First-principles data

BEEF-vdW on rev-vdW-DF2 geometries run on unmodified aluminum (111), ordered monolayer of the thiol C12H23F3S (R-SH → RS* + ½ H2, R = 12,12,12-trifluorododecyl), 3.63 molecules per nm², 1 per cell (remark: not checked against measurements) finished: work function of the uncoated surface = 4.28 eV
r2SCAN+rVV10 run on a shorted capacitor of tetragonal (P4mm) PbZr0.5Ti0.5O3 (001) between Rh-ended RhAl(001) electrodes, 17 cation planes thick, ending in (Zr,Ti)O2, ordered alloy, CsCl-type RhAl strained to fit the film, abrupt single-domain model, planes counted from the interface that the polarization points away from (remark: not checked against measurements; the electrode is strained by up to 5.2%) finished: density of states at the Fermi level in cation plane 7 = 2e-06 per eV per cation, density of states at the Fermi level in cation plane 8 = 2.9e-07 per eV per cation, density of states at the Fermi level in cation plane 9 = 9.3e-07 per eV per cation, density of states at the Fermi level in cation plane 10 = 2.3e-06 per eV per cation, density of states at the Fermi level in cation plane 11 = 1.4e-05 per eV per cation, density of states at the Fermi level in cation plane 12 = 3.9e-05 per eV per cation
BEEF-vdW on rev-vdW-DF2 geometries run on clean TiN(100) surface, ordered monolayer of the phosphonic acid C11H25O4P (R-PO(OH)2 → RPO3H* + ½ H2, R = 11-hydroxyundecyl), 4.48 molecules per nm², 2 per cell (remark: this kind of calculation missed its lab check; such changes were mostly too negative) finished: change in work function on coating = 1.01 eV
harmonic transition-state theory on RPBE//rev-vdW-DF2 run on CH3CO* → CH3* + CO* on Rh(111) precovered with 11.9 O atoms/nm², 1.01 nm² cell finished: log10 of the forward rate constant in s⁻¹ (200 °C) = -1.5, log10 of the forward rate constant in s⁻¹ (300 °C) = 1.0, log10 of the forward rate constant in s⁻¹ (400 °C) = 2.8, log10 of the backward rate constant in s⁻¹ (300 °C, per site at unit coverages) = -3.3
HSE run on wurtzite GaN (P63mc), S on N's site next to interstitial N, in its lowest form at each charge (remark: the pair may not be bound; not checked against measurements) finished: transition level above valence band (+1/0) = 1.08 eV, pressure coefficient of the transition level's height above the valence band (+1/0) = -2 meV/GPa, pressure coefficient of the transition level's depth below the conduction band (+1/0) = 40 meV/GPa
r²SCAN run on a-In-Zn-O (cation ratio In:Zn = 1:2), O atom (bonded to 1 In and 3 Zn; 3.96 Å from the defect) at interstitial H (charge +1; as a hydroxyl; nearest metals Zn at 2.4 Å, Zn at 2.5 Å, Zn at 2.6 Å, In at 2.7 Å and Zn at 3.0 Å) (remark: such values missed their lab check; a learned potential made the glass) finished: quadrupole coupling C_Q of ¹⁷O = 2.63 MHz, field-gradient asymmetry η = 0.79
RPBE run on Co diffusion along the Σ27 (115)[1-10] symmetric tilt grain boundary in fcc Cu (remark: the same calculation in r2SCAN missed its lab check; may depend on the cell's width) finished: migration barrier of the Co interstitial or interstitialcy (along [55-2]) = 0.71 eV
HISS run on an N vacancy with added H and F near the interface of Al2O3 on GaN(0001), 1.5 Å into the GaN from interface 1, the Ga face, (0001), of GaN against Al2O3 (remark: one site in one model; its depth differs with its charge; the same calculation in HSE06 missed its lab check) finished: transition level above valence band of GaN (+3/+1) = 2.24 eV
ωB97M-V/SMD//B3LYP-D4 run on second intermediate in Ta–O bond cleavage of TaO(OH)2-OTaO(OH)2 (Ta2O5 cluster model) by H3PO4 in water, 4 further explicit waters, etchant at 1 mol/L, a path on which the metal first binds the new group; at this point: with the bond whole and a new group other than water on the metal finished: Ta-O Wiberg bond order (bond to the leaving group) = 0.72, intrinsic atomic orbital charge on the central Ta = 1.98 e, intrinsic atomic orbital charge on the leaving O = -0.78 e
RPBE on r2SCAN geometries run on TiC (Fm-3m), Ge migration by the vacancy mechanism, on C's site, paired with a vacancy of C (remark: not checked against measurements) finished: solute-vacancy binding energy (positive if they attract) = 0.09 eV
CCSD(T)//ωB97X-D3(BJ) run on gaseous Sb(NHMe)3, name: tris(methylamido)antimony (remark: not checked against measurements; the ion is at best metastable) finished: adiabatic electron affinity = -0.34 eV, anion vertical detachment energy = 0.74 eV
r2SCAN on HSE06 geometries run on periclase (magnesium oxide), Li at the Mg position, charge +1, spin 1, about Cs symmetry, nucleus: O with 5 Mg at 2.07 to 2.15 Å and 1 Li at 2.15 Å, 2.94 Å from the atom with the most spin (remark: HSE06, which gave the structure, may spread the hole too far) finished: quadrupole coupling eQVzz/h of ¹⁷O = -2.30 MHz, net spin on the atom (in its Voronoi cell) = 0.169 electrons
r²SCAN run on amorphous indium gallium zinc oxide with an atomic ratio of In:Ga:Zn = 2:1:2, Zn atom (bonded to 4 O; 3.57 Å from the defect) at interstitial H (charge -1; as H on metal; nearest metals Zn at 1.7 Å, Zn at 1.7 Å, In at 3.2 Å, In at 3.2 Å and Zn at 3.5 Å) (remark: such values missed their lab check; a learned potential made the glass; usually not the lowest form at this charge) finished: quadrupole coupling C_Q of ⁶⁷Zn = 22.0 MHz, field-gradient asymmetry η = 0.50
ωB97M-V with measured sublimation enthalpies and rev-vdW-DF2's formation energy of the solid run on the reaction TiI4(g) + 3 Si2H6(g) → TiSi2(s) + SiI4(g) + 3 H2(g) + 3 SiH4(g) (remark: this method missed its lab check) finished: reaction enthalpy at 298 K = -1.99 eV
HSE run on hexagonal La2O3 (P-3m1), Mn on La's site, charge -1, spin 5/2, about C3v symmetry, nucleus: O with 1 Mn at 2.15 Å and 3 La at 2.33 Å, 2.15 Å from the atom with the most spin finished: principal ¹⁷O hyperfine value (smallest in size) = -6.27 MHz, principal ¹⁷O hyperfine value (middle in size) = -6.27 MHz, principal ¹⁷O hyperfine value (largest in size) = -9.74 MHz, core-polarization part of the isotropic ¹⁷O hyperfine coupling = 1.47 MHz
r2SCAN molecular dynamics run on reconstructed clean β-Si3N4(0001), one impact of a neutral 5 eV H atom, incident along the normal, on a line that passes 1.78 Å from N 0.8 Å below the top and 0.46 Å from Si 1.9 Å below the top, slab at 0 K, depths below the host's highest atom, negative above it (remark: one trajectory, not a mean) finished: distance from the projectile to its nearest atom (at 0.3 fs) = 2.86 Å, distance from the projectile to its nearest atom (at 2.3 fs) = 2.40 Å, distance from the projectile to its nearest atom (at 4.3 fs) = 2.03 Å, distance from the projectile to its nearest atom (at 6.4 fs) = 1.51 Å, distance from the projectile to its nearest atom (at 8.7 fs) = 1.11 Å, distance from the projectile to its nearest atom (at 10 fs) = 1.24 Å
HSE run on zircon-type hafnium silicate, Y at the Hf position neighboring P at the Si position, charge +1, spin 1/2, about Cs symmetry, nucleus: O with 1 Si at 1.69 Å, 1 Hf at 2.25 Å and 1 Y at 2.48 Å, with the most spin finished: isotropic ¹⁷O hyperfine coupling a = -44.8 MHz, axial ¹⁷O hyperfine coupling b (A∥ = a + 2b) = -109 MHz, quadrupole coupling eQVzz/h of ¹⁷O = -11.9 MHz, field-gradient asymmetry η = 0.62, net spin on the atom (in its Voronoi cell) = 0.715 electrons, net s spin on the atom (in its PAW sphere) = 0.011 electrons
r2SCAN+rVV10 run on unsupported 6-cation-layer (001) slab cleaved from ferroelectric o-Hf0.5Zr0.5O2 (Pca21), polar axis c, Hf and Zr in alternate planes, 1×2 cell, with 1 × (F⁻ added on the positive face and O replaced by F on the negative face) per 53 Å² cell (remark: not checked against measurements; includes the effect of the field from its faces' net charge) finished: excess stress per face along the cell's 5.04 Å edge (positive if tensile) = -1.32 N/m, excess stress per face perpendicular to the cell's 5.04 Å edge (positive if tensile) = 2.34 N/m, magnitude of the shear excess stress per face along the cell's 5.04 Å edge = 0.39 N/m
HSE run on zinc-blende gallium arsenide, As vacancy defect neighboring Si at the Ga position, in its lowest form at each charge finished: lowest principal value of the elastic dipole (positive if it expands the crystal) (charge 0) = -17.6 eV, middle principal value of the elastic dipole (positive if it expands the crystal) (charge 0) = -6.5 eV, highest principal value of the elastic dipole (positive if it expands the crystal) (charge 0) = 0.8 eV
RPBE//rev-vdW-DF2 run on reaction Hf(MeCp)(NH2)* → Hf(MeCp)* + NH2* on Hf/N-terminated HfN(100) (remark: this method puts whole depositions too far uphill) finished: reaction energy (each species adsorbed separately) = 0.87 eV
r2SCAN ΔSCF run on TaN(001)/a-HfO2/TaN(001) stack with 4.8 extra O atoms per nm², N atom (bonded to 5 Ta at 2.11 to 2.34 Å and 1 Hf at 2.51 Å; 3.0 Å from the defect's centre; 0.4 Å outside the electrode's outer plane) at H on O's site (1.9 Å into the amorphous HfO2 from the electrode's outer plane) in a stack (remark: atoms' shifts narrowly missed their lab check; one small model of the interface; the stack has a lower, rebuilt form; includes a wider rearrangement of the stack; atoms move off their sites) finished: core-level N 1s binding-energy shift (relative to the same atom without the defect) = 0.60 eV
RPBE//rev-vdW-DF2 run on the reaction MoOI2* → MoI2* + O* on Si-terminated Mo5Si3(110) (remark: the saddle has no imaginary mode on a rigid slab) finished: activation barrier from the adsorbed reactant = 0.08 eV
r²SCAN run on ordered In0.5Al0.5P (P-4m2, no. 115), F at the P position finished: distance from the F atom to its nearest neighbour, Al (charge +2) = 1.78 Å, displacement of the F atom from the lattice site (charge +2) = 0.76 Å, distance from the F atom to its nearest neighbour, Al (charge 0) = 1.90 Å, displacement of the F atom from the lattice site (charge 0) = 1.16 Å, distance from the F atom to its nearest neighbour, Al (charge -1) = 1.79 Å, displacement of the F atom from the lattice site (charge -1) = 1.24 Å
r²SCAN run on amorphous indium gallium zinc oxide with an atomic ratio of In:Ga:Zn = 1:3:2, 8 non-hydroxyl O atoms (those within 4 Å of the defect) at interstitial H (charge +1; as a hydroxyl; nearest metals Ga at 2.4 Å, In at 2.6 Å, Ga at 2.7 Å, Zn at 2.9 Å and Ga at 3.2 Å) (remark: not checked against measurements; a learned potential made the glass; without the cell's charged background, about 0.2 eV higher per unit of positive charge) finished: mean initial-state O 1s binding-energy shift (relative to the same atoms without the defect) = 0.10 eV